DFT results

formula, symmetry, case, theory, remark, result
In2GaAlAs3P, Cm, -, DFT-HSE06, -, formation energy -0.44 eV/atom
Cu2ZnSiSe2Te2, Fmm2, under uniaxial strain of +1% in the [001] direction, PET-OMAD-S (machine-learned potential), without LO-TO splitting, highest zone-center phonon 364 cm-1